Crystal, Case, Theory, Remark, Result
amorphous InGaZnO4, "In atom (bonded to 6 O at 2.14 to 2.38 Å), no defects, quench #6", DFT (r2SCAN), "such values missed their lab check, which had only other elements; a learned potential made the glass", C_Q(¹¹⁵In) -203 MHz; quadrupolar asymmetry parameter ηQ 0.24
amorphous SiO2 with 4.1 OH per nm², "reaction Mo(CO)6 → Mo(CO)5* + CO at a full inhibitor layer of (dimethylamino)trimethylsilane (bound by SiMe3(NMe2) + H* → SiC3H9* + C2H7N; 2.8 per nm²), 1.45 nm² cell, gas at 10 Pa", transition-state theory on rev-vdW-DF2//r2SCAN+rVV10, not checked against measurements; one patch of a glass that a learned potential made; the slab has a lower form; with estimated vibrations, "log10 of the net rate per site in s⁻¹ at 150 °C, for this reaction in the absence of competing ones -22.8; log10 of the net rate per site in s⁻¹ at 250 °C, for this reaction in the absence of competing ones -18.5; log10 of the net rate per site in s⁻¹ at 350 °C, for this reaction in the absence of competing ones -15.6"